DFT results

Compound & Method & VBO (film − the substrate) [eV] & CBO (film − the substrate) [eV] \\
\hline
R-3 MgPSe3(0001) on I-42d CuInSe2(101) & r²SCAN+rVV10 with HSE06 band edges & -1.09 & 1.17 \\